Crystal & Symmetry & Method & Result \\
\hline
HfMo$_{2}$O$_{5}$ & C2/c & r2SCAN & magnetic moment per atom 0.00 μB per atom \\
Fe4C & I4/mmm & r2SCAN & atomic volume 10.7 Å^3/atom \\
Y2Pt3Ge3 & Im-3m & r2SCAN & density 10.29 g/cm^3; E$_{coh}$ 5.58 eV/atom; D(E$_{F}$) 0.176 per eV per atom \\
BiCuNi$_{2}$O$_{6}$ & Pnma & r2SCAN+U+rVV10 & formation enthalpy -0.90 eV/atom \\